Simulation summary

formula & symmetry & method & result \\
\hline
orthorhombic BaLaCuSe$_2$S & Cmcm, no. 63 & r2SCAN+rVV10 & conduction-band effective mass 0.59 m_e \\
tetragonal DyTiSi & P4/nmm, no. 129 & DFT (r2SCAN) & 5d orbital population per Dy atom (occupied states) 2.2; band center ε_5d − E$_F$ of occupied Dy states -1.79 eV; 3d orbital population per Ti atom (occupied states) 2.9; band center ε_3d − E$_F$ of occupied Ti states -1.34 eV; 3p orbital population per Si atom (occupied states) 3.2; band center ε_3p − E$_F$ of occupied Si states -2.31 eV \\
monoclinic BaSnSiS$_4$ & P2$_1$/m, no. 11 & r2SCAN+rVV10 & conduction-band effective mass 0.49 m_e \\
Ra2US6 & P42/nmc, no. 137 & r2SCAN+rVV10 & principal EFG component V$_{zz}$ at the Ra site 15.2 ×10²¹ V/m²; Ra-site field-gradient asymmetry parameter 0.33 \\